formula & system & functional & remark & doped-to-undoped conduction band velocity ratio at the filling level for one electron per dopant, corrected for supercell band folding & spectral weight of the unfolded conduction band at the hypothetical E$_{F}$ for n = N$_{dopant}$ [%] & relative Sc weight in conduction-band states at the one-electron-per-dopant filling level [%] & contribution of the replaced host atom to the conduction band before doping, at the Fermi level for one electron per dopant [%] \\
\hline
In2O3 (Ia-3) with Sc on 3.12% of the In sites (9.5×10²⁰ cm⁻³) & periodic array of neutral dopants, site beside 6 O, at the undoped r2SCAN lattice, site symmetry 2, no spin-orbit coupling & r2SCAN & not checked against measurements; another form is close in energy, and other methods may prefer it & 0.98 & 98 & 0.4 & 1.7 \\